Calculated properties

With revTPSS, we obtain for Cs3OI (Pm-3m) an electron effective mass m* of 0.33 mₑ.

Calculations on hexagonal NbNiCuAl (P-6m2, hexagonal) with optB88-vdW yield an average DOS within approximately ±0.2 eV of the Fermi level of 0.497 states/eV per atom.

With HSE06, we obtain for cubic polonium dioxide (Fm-3m, cubic) (+1% biaxial strain in the (001) plane) a calculated E<sub>g</sub> (direct) of 4.025 eV, a strain energy of 3.453 meV/atom and a mean in-plane normal stress in the tension-positive convention of 4.104 GPa.

Calculations on NbIrSn (F-43m) with PBEsol (remark: doubtful) yield an average high-frequency dielectric constant of 21.99 and a direction-averaged n(0) of 4.689.